Simulation summary

Formula, System, Functional, Remark, Result
"the aqueous conversion of [Pb(C2H2N3)(H2O)3]⁺ (distorted seesaw, singlet, ligand bound by 1 ring N) to [Pb(C2H3N3)(OH)(H2O)]⁺ (trigonal pyramidal, singlet, ligand bound by 1 ring N, protonated at ring N)", "balanced by liquid water; ligand, in any protonation state: 1,2,4-triazole", PBE0-D3(BJ)/SMD//B3LYP-D4 with no outer waters, not checked against measurements, ΔG°(25 °C) 5.8 kJ mol⁻¹
gaseous TeH(NHMe), -, PBE0-D3(BJ), -, Te-H bond length (central atom to ligand) 1.677 angstrom; Te-N bond length (central atom to ligand) 2.013 angstrom; IAO charge on the central Te 0.32 e; Q_Bader of the central Te 0.66 e